transition-state theory on r2SCAN+rVV10 run on amorphous HfO2 with 6.7×10¹⁴ OH/cm², reaction O-H* + Hf(NMe2)4 → O-Hf(NMe2)3* + HNMe2 (Hf(NMe2)4 = tetrakis(dimethylamido)hafnium) at a full inhibitor layer of pyrrole (bound by pyrrole + OH* → C4H4N* + H2O; 3.3 per nm²), 1.19 nm² cell, gas at 10 Pa (remark: not checked against measurements; an unconfirmed saddle; one patch of a glass that a learned potential made; with estimated vibrations) finished: log10 of the net rate per site in s⁻¹, ignoring competing reactions (150 °C) = -8.0, log10 of the net rate per site in s⁻¹, ignoring competing reactions (250 °C) = -7.9, log10 of the net rate per site in s⁻¹, ignoring competing reactions (350 °C) = -7.8
r2SCAN+rVV10 run on α-cristobalite SiO2(101) with 4.9 single silanols per nm², reaction O-WCl4* + AlMe3 → O-WMeCl3* + AlMe2Cl (ligand swap with a co-reactant; following O-H* + WCl5 → O-WCl4* + HCl; the grafted W is bonded to one O and one OH of the surface), 1.63 nm² cell (remark: not checked against measurements) finished: activation barrier (from the adsorbed state) = 0.00 eV, transition-state energy (relative to the separated reactants) = -1.06 eV, reverse barrier (from the adsorbed products) = 0.91 eV, overall barrier (largest rise from any state to a later one, desorption included) = 1.37 eV
ωB97M-V//ωB97X-D3(BJ) run on gaseous Al(AsH3), name: (arsine)aluminium finished: Al 3p share of the orbital emptied by vertical ionization = 78 %, H 1s share of the orbital emptied by vertical ionization = 8 %, As 4p share of the orbital emptied by vertical ionization = 5 %, share of the orbital emptied by vertical ionization that lies outside the free atoms' occupied shells = 9 %, root-mean-square radius of the orbital emptied by vertical ionization = 2.2 Å
DD-PBE0 run on O-vacancy defect in an a-In-Zn-O film composition of In:Zn = 1:1 (atomic), 162-atom sample no. 3, Fermi level at the conduction band minimum, against ½O2 (remark: a learned potential made the glass; not checked against measurements) finished: lowest formation energy plus long-range migration barrier (charge +2) = 2.84 eV
DD-PBE0 on HSE06 geometries run on c-silicon, C_Si-Co_i associate, charge 0, spin 1/2, about C2v symmetry, nucleus: Co with 9 Si at 2.34 to 2.66 Å, part of the defect and with the most spin (remark: not checked against measurements) finished: quadrupole coupling eQVzz/h of ⁵⁹Co = -104 MHz
r2SCAN with HSE06 band edges run on silicon carbodiimide nitride in Aea2, point defect O_i, with the pure elements as reservoirs (remark: a lower state may be missing; not checked against measurements) finished: formation energy with Fermi level in mid gap = 0.37 eV, most stable charge with Fermi level in mid gap = -2 e
PBE0-D3(BJ)//ωB97X-D3(BJ) run on the gas-phase ion-pair formation e⁻ + AlMe2Ph → AlMe2⁺ + Ph⁻ + e⁻ (remark: not checked against measurements) finished: thermochemical threshold energy at 0 K = 9.13 eV
HSE06 on r2SCAN geometries run on a-InGaZnO4 (cooling rate 270 K/ps), O atom (bonded to 1 In and 3 Zn; 3.49 Å from the defect) at an O vacancy holding one H (charge +1; as H on metal; the missing O was bonded to 2 In, 1 Ga and 1 Zn; nearest metals In at 2.0 Å, Zn at 2.2 Å, In at 2.8 Å, Ga at 3.3 Å and Ga at 3.5 Å) (remark: such values missed their lab check; a learned potential made the glass; includes a lasting rearrangement of the glass; the sign means little, as η is near 1) finished: quadrupole coupling C_Q of ¹⁷O = 2.55 MHz
harmonic transition-state theory on RPBE//rev-vdW-DF2 run on MoCl5* dissociation to MoCl4* + Cl* over the hexagonal MoSi2(10-11) surface with Si termination (remark: the surface itself rearranges; it probably has a faster way to split) finished: log10 of the forward rate constant in s⁻¹ (200 °C) = 10.9, log10 of the forward rate constant in s⁻¹ (300 °C) = 11.3, log10 of the forward rate constant in s⁻¹ (400 °C) = 11.6, log10 of the backward rate constant in s⁻¹ (300 °C, per site at unit coverages) = 4.6, log10 of the reaction probability per collision from the gas (300 °C) = 0.0
ωB97M-V//ωB97X-D3(BJ) run on gas-phase dissociative electron attachment e⁻ + Fe(C4H6)(CO)3 → Fe(CO)3⁻ + 1,3-C4H6, ligand: butadiene (remark: not checked against measurements; the double hybrid and the other functionals disagree; a ground state's spin is unsure) finished: thermochemical threshold energy at 0 K = 0.97 eV
RPBE//rev-vdW-DF2 run on splitting of Ta(N(CH3)2)(NH) into Ta(NH) and N(CH3)2 (all species adsorbed) on nitrogen-terminated epsilon-TaN(10-11) finished: activation barrier from the adsorbed reactant = 0.79 eV
r2SCAN+rVV10//rev-vdW-DF2 run on CCHCH(O)CHCC(a) → CCHCH(O)CCC(a) + H(a) on the Ru(10-11) facet (remark: not checked against measurements) finished: reaction energy (each species adsorbed separately) = 0.33 eV
r2SCAN ΔSCF on HSE06 geometries run on amorphous Si3N4 capped with amorphous Al2O3, O atom (bonded to 2 Si at 1.70 to 1.78 Å and 1 Al at 1.98 Å; 0.7 Å into the amorphous Si3N4 from the interface) in a stack (remark: atoms' shifts narrowly missed their lab check; one small model of the interface; the band offset between the layers probably has the wrong sign) finished: core-level O 1s binding-energy shift (relative to the mean line inside the amorphous Al2O3) = 1.54 eV
PBE0-D3(BJ)//ωB97X-D3(BJ) run on the gas-phase dissociative electron attachment e⁻ + HfEtCl3 → HfCl3⁻ + C2H5 (remark: not checked against measurements) finished: thermochemical threshold energy at 0 K = 1.90 eV
PBEsol ΔSCF on r2SCAN+rVV10 geometries run on hydroxylated m-ZrO2(-111) slab with 4.5 bridge-bonded OH per nm² of surface, C atom (in C9H24N3Zr; bonded to 2 H, N and C; one of 3 alike) of the adsorbed product of the step O-H* + Zr(NEtMe)4 → O-Zr(NEtMe)3* + HNEtMe, coverage 0.75 per nm² (remark: not checked against measurements; the product may have lower forms) finished: core-level C 1s binding-energy shift (relative to C bonded to 2 H, N and C in gaseous Zr(NEtMe)4) = -0.65 eV
scalar-relativistic Hartree-Fock run on an isolated pair of neutral Ga and Sb atoms, lowest electronic state found, head-on collision, by centre-of-mass energy (remark: not checked against measurements) finished: distance of closest approach (at 1000 eV) = 0.645 Å, distance of closest approach (at 3000 eV) = 0.4612 Å
ωB97M-V//ωB97X-D3(BJ) run on gas-phase bond cleavage in IrO(OH)⁻ yielding Ir(OH) + O⁻ (remark: not checked against measurements; unsure, as CCSD(T) disagrees; includes a large, rough spin-orbit shift) finished: dissociation energy at 0 K = 6.05 eV
ωB97M-V//ωB97X-D3(BJ) run on gas-phase EI fragmentation pathway Ni(C2H4)(CO)2 + e⁻ → [Ni(CO)2]⁺ + C2H4 + 2e⁻ (remark: not checked against measurements; far from the other functionals; the double hybrid and the other functionals disagree) finished: thermochemical threshold energy at 0 K = 8.58 eV
transition-state theory on PBEsol with r2SCAN+rVV10's prefactor run on lone Co adatom at a square-microfaceted A step on Cu(111) (remark: the same calculation in r2SCAN+rVV10 missed its lab check on barriers) finished: rate per path of descending the step by a hop (25 °C) = 0.15 s⁻¹, rate per path of descending the step by a hop (100 °C) = 68 s⁻¹, rate per path of descending the step by a hop (250 °C) = 72000 s⁻¹, rate per path of descending the step by a hop (400 °C) = 3.4e+06 s⁻¹
ωB97M-V//ωB97X-D3(BJ) run on loss of CO from Pd(CO)4 to give Pd(CO)3 in the gas phase (remark: not checked against measurements) finished: bond dissociation energy at 0 K = 0.36 eV
ωB97M-V//ωB97X-D3(BJ) run on the gas-phase dissociative electron attachment e⁻ + SiI(NMe2)2 → Si(NMe2)2 + I⁻ (remark: not checked against measurements) finished: thermochemical threshold energy at 0 K = -1.60 eV
scalar-relativistic LDA run on neutral Ca atom interacting with a second neutral Ca atom in vacuum, lowest electronic state found, relative to the separate atoms (remark: not checked against measurements) finished: interaction energy (1.1 Å apart) = 62.04 eV, interaction energy (1.2 Å apart) = 43.06 eV, interaction energy (1.3 Å apart) = 30.18 eV, interaction energy (1.4 Å apart) = 21.22 eV, interaction energy (1.5 Å apart) = 14.96 eV, interaction energy (1.6 Å apart) = 10.62 eV
PW6B95-D3(BJ)//ωB97X-D3(BJ) run on ligand-exchange intermediate for MoOF4(g) + AlCl3(g) → MoOClF3(g) + AlCl2F(g), singlet, with both the old and the new bonds (remark: not checked against measurements) finished: enthalpy at 298 K relative to the separated reactants = -107.4 kJ/mol
RPBE//r2SCAN+rVV10 run on clean Si0.75Ge0.25(001)-(2×1), reaction PH3(g) → PH2* + H* (dissociative adsorption) at the two atoms of one dimer (bare Si and bare Si), 2.41 nm² cell (remark: r2SCAN+rVV10 missed its lab check on barriers; one random arrangement of the alloy) finished: activation barrier (from the adsorbed state) = 0.80 eV, transition-state energy (relative to the separated reactants) = 0.02 eV, reverse barrier = 1.72 eV